First-principles data

At the r2SCAN-L level, MoNiSi2 (space group P4/nmm) shows a volume of 13.1 Å³ per atom.
According to r2SCAN, LuScCu2O2Se2 (space group P4mm) has a volume of 15.3 Å³ per atom.
According to BEEF-vdW, CsCdYF6 (space group P312) has a volume of 23.1 Å³ per atom.
At the PBEsol+U level, Li2ZnGeTe4 (space group I-42m) shows a volume of 28.7 Å³ per atom.
At the optB88-vdW level, IrPt2Cu (space group Pmmm) shows a volume of 14.6 Å³ per atom.
According to PET-OMAD-S (machine-learned potential), HfZr3CN3 (space group Pm-3m) has a volume of 11.9 Å³ per atom.
According to PBEsol, B3As2Sb (space group P3m1) (-1.5% biaxial strain parallel to (10-10)) has a volume of 14.6 Å³ per atom.
According to HSE06, ordered SrMo0.5W0.5O3 (space group P-1) has a volume of 12.5 Å³ per atom.
According to r2SCAN-L, BaPtZnAl2 (space group I4mm) has a volume of 21.8 Å³ per atom.
At the PBE0 level, Ca4SeSF4 (space group Cmmm) shows a volume of 17.1 Å³ per atom.
According to EAM (force field), PtAg3 (space group Pm-3m) (+2% [001] uniaxial strain) has a volume of 16.0 Å³ per atom.
According to r2SCAN, C3GeSi10 (space group R3m) has a volume of 16.0 Å³ per atom.
At the PET-MAD-S 1.6 (machine-learned potential) level, Sb2AlAs3 (space group P-3m1) shows a volume of 22.4 Å³ per atom.
According to PET-OMAD-S (machine-learned potential), AgPt (space group P4/nmm) (superlattice with 4/4 periodicity) has a volume of 15.7 Å³ per atom.
At the HSE06+D3(BJ) level, 2H-SnS2 shows a volume of 21.7 Å³ per atom.
At the SOGGA level, CuZn2Ga (space group P63/mmc) shows a volume of 14.1 Å³ per atom.